r2SCAN with semicore states predicts that an In atom (bonded to 5 O at 2.03 to 2.16 Å) in low-density a-InGaZnO4 model with ρ = 5.53 g·cm⁻³ (defect-free, melt-quenched sample 8) (remark: such values missed their lab check, which had only other elements; a learned potential made the glass; the sign means little, as η is near 1) has a ¹¹⁵In quadrupolar coupling constant C_Q of 210 MHz. r2SCAN predicts that an In atom (bonded to 6 O at 2.12 to 2.40 Å) in amorphous 3:1:2 indium-gallium-zinc oxide (defect-free, melt-quenched sample 7) (remark: such values missed their lab check, which had only other elements; a learned potential made the glass) has a ¹¹⁵In quadrupolar coupling constant C_Q of 303 MHz and a quadrupolar asymmetry of 0.42. HSE06 on r2SCAN geometries predicts that an In atom (bonded to 5 O; 2.75 Å from the defect) at interstitial H (charge -1; as a hydroxyl; nearest metals Ga at 2.4 Å, In at 2.7 Å, In at 2.7 Å, In at 2.8 Å and In at 2.8 Å) in amorphous 2:1:1 indium-gallium-zinc oxide (remark: such values missed their lab check, which had only other elements; a learned potential made the glass; metals trap two of the electrons, and in HSE06 such forms are almost never as stable as charge +1; the sign means little, as η is near 1) has a ¹¹⁵In quadrupolar coupling constant C_Q of 265 MHz. HSE06 on r2SCAN geometries predicts that an In atom (bonded to 7 O; to 6 O without the defect; 3.34 Å from the defect) at an O vacancy holding two H (charge 0; as two H on metals; the missing O was bonded to 4 In; nearest metals In at 2.1 Å, In at 2.4 Å, In at 2.7 Å, In at 2.8 Å and In at 3.5 Å) in amorphous In2O3 (remark: such values missed their lab check, which had only other elements; a learned potential made the glass; includes a lasting rearrangement of the glass) has a ¹¹⁵In quadrupolar coupling constant C_Q of -245 MHz. HSE06 on r2SCAN geometries gives an In atom (bonded to 5 O; 3.62 Å from the defect) at an O vacancy holding one H (charge +1; as H on metal; the missing O was bonded to 1 In and 3 Zn; nearest metals Zn at 1.9 Å, Zn at 2.0 Å, Zn at 2.2 Å, In at 2.4 Å and Zn at 3.0 Å) in amorphous indium zinc oxide with an atomic In:Zn ratio of 1:1 (remark: such values missed their lab check, which had only other elements; a learned potential made the glass) a ¹¹⁵In quadrupolar coupling constant C_Q of -328 MHz. LAK on r2SCAN geometries predicts that an In atom (bonded to 6 O; to 5 O without the defect; 3.86 Å from the defect) at interstitial H (charge -1; as H on metal; nearest metals Ga at 1.5 Å, In at 2.3 Å, In at 2.5 Å, In at 3.3 Å and Ga at 3.4 Å) in amorphous indium gallium oxide with an atomic In:Ga ratio of 3:1 (remark: such values missed their lab check, which had only other elements; a learned potential made the glass; usually not the lowest form at this charge; includes a lasting rearrangement of the glass) has a ¹¹⁵In quadrupolar coupling constant C_Q of 245 MHz. LAK on r2SCAN geometries predicts that an In atom (bonded to 5 O; 3.92 Å from the defect) at interstitial H (charge -1; as H on metal; nearest metals Zn at 1.7 Å, In at 1.9 Å, Zn at 2.5 Å, Ga at 3.0 Å and In at 3.1 Å) in amorphous 3:1:1 indium-gallium-zinc oxide (remark: such values missed their lab check, which had only other elements; a learned potential made the glass; usually not the lowest form at this charge) has a ¹¹⁵In quadrupolar coupling constant C_Q of -373 MHz. LAK on r2SCAN geometries gives an In atom (bonded to 6 O; 3.85 Å from the defect) at interstitial H (charge -1; as a hydroxyl; nearest metals In at 2.6 Å, In at 2.6 Å, In at 2.6 Å, In at 2.7 Å and In at 3.4 Å) in amorphous In-Ga-Zn oxide (In:Ga:Zn = 10:1:1) (remark: such values missed their lab check, which had only other elements; a learned potential made the glass; it may ionize in a larger cell; metals trap two of the electrons, and in HSE06 such forms are almost never as stable as charge +1) a ¹¹⁵In quadrupolar coupling constant C_Q of 140 MHz. LAK on r2SCAN geometries gives an In atom (with a share of the trapped electrons; neighbours O at 2.09, 2.18, 2.19 and 2.43 Å; nearest metal Zn at 2.64 Å; 1.78 Å from the defect) at an O vacancy holding one H (charge -1; as H on metal; the missing O was bonded to 2 In, 1 Ga and 1 Zn; nearest metals Zn at 1.8 Å, In at 1.8 Å, Zn at 2.5 Å, In at 2.7 Å and In at 3.5 Å) in amorphous In-Ga-Zn oxide (In:Ga:Zn = 4:1:1) (remark: such values missed their lab check, which had only other elements; a learned potential made the glass; it may ionize in a larger cell; metals trap two of the electrons, and in HSE06 such forms are almost never as stable as charge +1) a ¹¹⁵In quadrupolar coupling constant C_Q of -268 MHz and a quadrupolar asymmetry of 0.69.